Simulation summary

## Ru in P63/mmc, Os on Ru's site at the basal ⟨a⟩ edge dislocation, Burgers vector 1/3⟨11-20⟩, line along ⟨1-100⟩, glide plane (0001), one defect per 9.3 Å of line
DFT (PBEsol) results
shortest bond length of Os at the dislocation core: 2.55 Å
Löwdin Q(Os), core site: 0.23 e
separation between the most favourable binding site and the centre of the dislocation core: 3.9 Å
excess Voronoi volume of its most stable site in the clean dislocation core: 4.0 %